With GGA-PBE, we obtain for Ag3LiBr4 (Pm-3m, cubic) a hole conductivity effective mass (directional harmonic mean) of 0.574 m_0.
With r²SCAN, we obtain for GaIn2N3 (I4/mmm, tetragonal) a hole conductivity effective mass (directional harmonic mean) of 0.875 m_0.
With r²SCAN, we obtain for wurtzite BN (at 5 GPa) a hole conductivity effective mass (directional harmonic mean) of 0.666 m_0.
Calculations on Al2InN3 (P-3m1) with GGA-PBE (remark: doubtful) yield a hole conductivity effective mass (directional harmonic mean) of 0.685 m_0.
Calculations on CuAu-ordered GaInP2 (P-4m2, tetragonal) with GGA-PBE yield a hole conductivity effective mass (directional harmonic mean) of 0.171 m_0.
With GGA-PBEsol, we obtain for Ca2ZnN2 (I4/mmm) (+1.6% biaxial strain in the (001) plane) a hole conductivity effective mass (directional harmonic mean) of 0.765 m_0, a total energy per atom referenced to zero strain of 4.035 meV atom⁻¹ and a mean in-plane normal stress in the tension-positive convention of 2.618 GPa.
In the lab, CdS (P63mc) at ambient pressure shows a hole mass of 0.8 m_e (density-of-states). With DFT-LDA, we obtain for wurtzite CdS (P63mc) (at 1.5 GPa) a hole conductivity effective mass (directional harmonic mean) of 0.300 m_0.
Calculations on GeC (R-3m) (-1.2% uniaxial strain along [0001]) with GLLB-SC yield a hole conductivity effective mass (directional harmonic mean) of 0.316 m_0.
With GGA-PBEsol, we obtain for AlGa2P2N (I-4m2, tetragonal) a hole conductivity effective mass (directional harmonic mean) of 0.257 m_0, a GH of 56.31 GPa, a Young's modulus (Voigt–Reuss–Hill average) of 143.3 GPa, an elastic stiffness constant C11 of 195.3 GPa and an elastic stiffness constant C12 of 42.56 GPa.
With GGA-PBEsol, we obtain for Al2RuTi (F-43m, cubic) a hole conductivity effective mass (directional harmonic mean) of 0.616 m_0, a GH of 56.26 GPa, a Young's modulus (Voigt–Reuss–Hill average) of 152.2 GPa and a ν (Hill average) of 0.353.
When unstrained SiC (3C, F-43m) is measured, the hole mass is 0.45 m_e. Calculations on zinc blende SiC (+2% uniaxial strain along [110]) with PBE+D3(BJ) yield a hole conductivity effective mass (directional harmonic mean) of 0.507 m_0, a total energy per atom referenced to zero strain of 5.827 meV atom⁻¹ and a σ (uniaxial, tension positive) of 8.992 GPa.
Calculations on wurtzite BP (at 2 GPa) with r²SCAN yield a hole conductivity effective mass (directional harmonic mean) of 0.344 m_0.